Crystal  Symmetry  System  Functional  Remark  Result
monoclinic HfO2  P2_1/c  isotropic average  r²SCAN + Boltzmann transport (3- and 4-phonon and isotope scattering)  not checked against measurements; the host's anharmonic force constants fit less well than usual  lattice thermal conductivity at 300 K with a boundary scattering length of 20 nm 5.42 W/mK; lattice thermal conductivity at 300 K with a boundary scattering length of 100 nm 8.49 W/mK; lattice thermal conductivity at 300 K with a boundary scattering length of 1000 nm 11.7 W/mK
the reaction CHCCHCHCC* + O* → CCCHCHCC* + OH* on Mo(110)  -  -  harmonic transition-state theory on optB88-vdW//rev-vdW-DF2  the same calculation in rev-vdW-DF2 missed its lab check on barriers  log10 of the forward rate constant in s⁻¹ at 200 °C, per site at unit coverages -6.2; log10 of the forward rate constant in s⁻¹ at 300 °C, per site at unit coverages -2.8; log10 of the forward rate constant in s⁻¹ at 400 °C, per site at unit coverages -0.4; log10 of the reverse rate constant in s⁻¹ at 300 °C, per site at unit coverages 7.5